We ran r²SCAN+rVV10 on triclinic Cu$_2$GeSe$_3$TeZn [P1] and found that its density is 5.74 g/cm³, its energy above competing phases is 25 meV/atom and its cohesive energy is 3.42 eV/atom.
We ran HSE06 on orthorhombic Hf$_2$O$_6$Ti [Pbcn] and found that its calculated least direct gap is 5.15 eV.
When the (01-12) surface of Ni2O3 [R-3c] is calculated with r²SCAN, the surface energy is 1.13 J/m2.
We ran BEEF-vdW, on RPBE's structures on the (100) face of tetragonal Hf$_5$IrSb$_2$ [I4/mcm] and found that its adsorption energy of O by BEEF-vdW is -3.44 eV.
We ran r²SCAN+rVV10 on hexagonal K$_6$MgO$_4$ [P6$_3$mc] and found that its density is 2.69 g/cm³, its energy above competing phases is -19 meV/atom and its cohesive energy is 3.27 eV/atom.
We ran r²SCAN on orthorhombic AlN$_2$Ti$_4$ [Cmcm] and found that its bulk modulus is 185 GPa.
When the (2-1-13) face of rhombohedral CaO$_3$Ti [R-3] is calculated with r²SCAN+rVV10, the surface energy is 1.17 J/m2.
We ran r²SCAN on monoclinic IrO$_4$Pd [P2/m] and found that its density is 9.41 g/cm³, its energy above competing phases is -20 meV/atom, its cohesive energy is 4.48 eV/atom and its states at Fermi level is 0.18 per eV per atom.